DFT results

## bixbyite Lu2O3, O_i
r2SCAN results
binding energy of an extra oxygen atom to the host lattice: -1.05 eV
partial atomic volume of a single added O atom: 7.5 Å^3
change in total magnetic moment of the cell on adding one O atom: 0.00 μB

## Ra2Ga2O5 [Pbca], interstitial O
r2SCAN results
binding energy of an extra oxygen atom to the host lattice: -1.91 eV
partial atomic volume of a single added O atom: 8.0 Å^3
change in total magnetic moment of the cell on adding one O atom: 2 μB

## Sc11Ge10 [I4/mmm], O_i
r2SCAN results
binding energy of an extra oxygen atom to the host lattice: 3.79 eV
partial atomic volume of a single added O atom: -0.9 Å^3
change in total magnetic moment of the cell on adding one O atom: 2.31 μB

## HfTaC2 [R-3m], interstitial O
r2SCAN results
binding energy of an extra oxygen atom to the host lattice: -0.99 eV
partial atomic volume of a single added O atom: 10.4 Å^3
change in total magnetic moment of the cell on adding one O atom: 0.00 μB